Calculated properties

Ti(CH3C(CH2)CH3)Br3 adsorbed on Al-terminated γ-TiAl(110)
functional: rev-vdW-DF2
remark: some starts fell apart, so it may be short-lived
shortest bond from adsorbate Ti to surface Al: 2.72 Å
shortest bond from adsorbate Ti to surface Ti: 2.75 Å
shortest bond from adsorbate Br to surface Al: 2.49 Å
shortest bond from adsorbate C to surface Al: 2.10 Å
longest Ti-Br bond length within the adsorbate: 2.71 Å
Ti-C bond length within the adsorbate: 2.45 Å